Calculated properties

r²SCAN+rVV10 run on Sr2NdPaS6 (space group P21/c) finished: minimum Pa–S interatomic distance = 2.62 Å, minimum Nd–S interatomic distance = 2.80 Å, minimum Sr–S interatomic distance = 2.97 Å
r²SCAN+U+rVV10 run on FrKMnBr4 (space group P21/m) finished: minimum Mn–Br interatomic distance = 2.47 Å, minimum K–Br interatomic distance = 3.26 Å, minimum Fr–Br interatomic distance = 3.57 Å
r²SCAN+rVV10 run on C23H34O3 (space group P1) finished: minimum H–O interatomic distance = 0.97 Å, minimum C–H interatomic distance = 1.09 Å, minimum C–O interatomic distance = 1.22 Å, first-neighbor distance r(C–C) = 1.34 Å
DFT (r2SCAN) run on La4Sc2Y5 (space group C2/m) finished: first-neighbor distance r(Sc–Sc) = 3.10 Å, minimum Y–Sc interatomic distance = 3.27 Å, minimum La–Sc interatomic distance = 3.37 Å
DFT (r2SCAN) run on Cr2MnV (space group Immm) finished: minimum V–Cr interatomic distance = 2.56 Å, minimum V–Mn interatomic distance = 2.57 Å
DFT (r2SCAN) run on Au2BaLaSn2 (space group P-3m1) finished: minimum Au–Sn interatomic distance = 2.77 Å, minimum La–Au interatomic distance = 3.32 Å, minimum Ba–Sn interatomic distance = 3.67 Å
DFT (r2SCAN) run on AlO6RuSr2 (space group R-3m) finished: minimum Al–O interatomic distance = 1.89 Å, minimum Ru–O interatomic distance = 1.91 Å, minimum Sr–O interatomic distance = 2.64 Å
DFT (r2SCAN) run on Au3InZr4 (space group P4/mmm) finished: minimum Zr–Au interatomic distance = 2.99 Å, minimum Zr–In interatomic distance = 3.07 Å
DFT (r2SCAN) run on In4La5Mg4 (space group I4/m) finished: minimum Mg–In interatomic distance = 2.94 Å, minimum La–In interatomic distance = 3.37 Å
DFT (r2SCAN) run on AlN2SnTi4 (space group P-6m2) finished: minimum Ti–N interatomic distance = 2.09 Å, minimum Ti–Al interatomic distance = 2.83 Å, minimum Ti–Sn interatomic distance = 2.91 Å
DFT (r2SCAN) run on AuIn4Pd15 (space group P4/mmm) finished: minimum Pd–Au interatomic distance = 2.80 Å, first-neighbor distance r(Pd–Pd) = 2.80 Å, minimum Pd–In interatomic distance = 2.81 Å
r²SCAN+U run on Ba2CoIr3O12 (space group C2/m) finished: minimum Co–O interatomic distance = 1.85 Å, minimum Ir–O interatomic distance = 1.88 Å, minimum Ba–O interatomic distance = 2.83 Å
r²SCAN+rVV10 run on SrSnO2 (space group Pmmn) finished: minimum Sn–O interatomic distance = 1.97 Å, minimum Sr–O interatomic distance = 2.50 Å
r²SCAN+rVV10 run on BiLa4NS2 (space group Cmcm) finished: minimum La–N interatomic distance = 2.29 Å, minimum La–S interatomic distance = 2.93 Å, minimum La–Bi interatomic distance = 3.35 Å
r²SCAN+rVV10 run on C17H18N2O3 (space group P-1) finished: minimum H–N interatomic distance = 1.01 Å, minimum C–H interatomic distance = 1.08 Å, minimum C–O interatomic distance = 1.23 Å, minimum O–N interatomic distance = 1.23 Å, first-neighbor distance r(C–C) = 1.38 Å, minimum C–N interatomic distance = 1.38 Å
r²SCAN+U run on Cs3K2VF9 (space group C2/m) finished: minimum V–F interatomic distance = 1.84 Å, minimum K–F interatomic distance = 2.48 Å, minimum Cs–F interatomic distance = 2.88 Å
DFT (r2SCAN) run on GeLa3Pt (space group Pnma) finished: minimum La–Pt interatomic distance = 2.98 Å, minimum La–Ge interatomic distance = 3.14 Å
r²SCAN+rVV10 run on Cl4In2Pb (space group Pbam) finished: minimum Pb–Cl interatomic distance = 2.86 Å, minimum In–Cl interatomic distance = 3.06 Å
DFT (r2SCAN) run on MnPt2Sn4 (space group R-3m) finished: minimum Mn–Pt interatomic distance = 2.65 Å, minimum Pt–Sn interatomic distance = 2.71 Å
DFT (r2SCAN) run on Ag5S (space group Cmmm) finished: first-neighbor distance r(Ag–Ag) = 2.87 Å, minimum Ag–S interatomic distance = 2.88 Å
DFT (r2SCAN) run on Cs2O6S2 (space group P63mc) finished: minimum S–O interatomic distance = 1.46 Å, minimum Cs–O interatomic distance = 3.16 Å
DFT (r2SCAN) run on AgCoSe2 (space group R-3m) finished: minimum Co–Se interatomic distance = 2.37 Å, minimum Ag–Se interatomic distance = 2.50 Å
DFT (r2SCAN) run on Ag3PtZn4 (space group P4/mmm) finished: minimum Pt–Zn interatomic distance = 2.65 Å, minimum Ag–Zn interatomic distance = 2.75 Å
r²SCAN+rVV10 run on C14H12S6 (space group C2/c) finished: minimum C–H interatomic distance = 1.09 Å, first-neighbor distance r(C–C) = 1.35 Å, minimum C–S interatomic distance = 1.73 Å
r²SCAN+rVV10 run on DyRb3Sc2Se6 (space group C2/m) finished: minimum Sc–Se interatomic distance = 2.75 Å, minimum Dy–Se interatomic distance = 2.85 Å, minimum Rb–Se interatomic distance = 3.33 Å
DFT (r2SCAN) run on Y4CuZn (space group P4/mmm) finished: minimum Y–Cu interatomic distance = 3.01 Å, minimum Y–Zn interatomic distance = 3.08 Å
DFT (r2SCAN) run on Cr4Ga3N3V2 (space group C2/c) finished: minimum V–N interatomic distance = 2.00 Å, minimum Cr–N interatomic distance = 2.02 Å, minimum Cr–Ga interatomic distance = 2.67 Å
DFT (r2SCAN) run on Cu13Pd2 (space group P-1) finished: first-neighbor distance r(Cu–Cu) = 2.50 Å, minimum Pd–Cu interatomic distance = 2.56 Å
r²SCAN+U run on FeTiAsO6 (space group P-31c) finished: minimum As–O interatomic distance = 1.83 Å, minimum Ti–O interatomic distance = 1.95 Å, minimum Fe–O interatomic distance = 2.07 Å
r²SCAN+rVV10 run on AgI3KLi (space group P21/m) finished: minimum Li–I interatomic distance = 2.74 Å, minimum Ag–I interatomic distance = 2.86 Å, minimum K–I interatomic distance = 3.49 Å
r²SCAN+rVV10 run on InLa5Te4 (space group I4/m) finished: minimum La–In interatomic distance = 3.20 Å, minimum La–Te interatomic distance = 3.24 Å
DFT (r2SCAN) run on Co4Ni15Ir (space group P4/mmm) finished: minimum Co–Ni interatomic distance = 2.45 Å, first-neighbor distance r(Ni–Ni) = 2.45 Å, minimum Ni–Ir interatomic distance = 2.51 Å